DFT results

## A15 Zr₃Au (#223), neutral antisite Au on the Zr sublattice (Au_Zr), cell size N_atoms = 32
GGA-PBEsol results
remark: doubtful: the average over energy may be far from the value at the Fermi level itself, and can even change the other way
density of states within about 0.4 eV of the Fermi level: 0.953 states/eV per atom